{"compound": "RbAgMoO4", "space_group": "#11", "method": "r²SCAN", "mh* along a [m_0]": 3.5, "mh* along b [m_0]": 17}
{"compound": "C17H21NO", "space_group": "#2", "method": "r²SCAN+rVV10", "effective mass of holes at 5° to the a-axis [m_0]": 1.2, "mh* (8° from b*) [m_0]": 9.5}
{"compound": "Sr2Co2O5", "space_group": "#123", "method": "r²SCAN+U", "hole effective mass mh* in the (001) plane [m_0]": 3.2, "mh* along c [m_0]": 12}
{"compound": "Hf2N2S", "space_group": "#164", "method": "r²SCAN", "hole effective mass mh* in the (001) plane [m_0]": 0.59, "mh* along c [m_0]": 0.35}